Computed values

With hybrid DFT (HSE06), we obtain for interstitial H near the interface of Al2SiO5 on GaN(0001) (3.9 Å into the GaN from interface 1, the Ga face, (0001), of GaN against Al2SiO5, bonded to 1 N at charge +1, bonded to 3 Ga at charge -1) (remark: one site in one model; one charge is only metastable; the H stays a proton, with its electrons on the stack's own atoms; this method missed its lab check; includes rebonding) an E$_{T}$,vert(0→+1) − E$_{V}$(GaN) of 2.29 eV, a Franck-Condon relaxation energy in charge state +1 after the vertical transition from 0 of 1.23 eV and a total mass-weighted displacement, +1/0 of 8.9 amu^½ Å.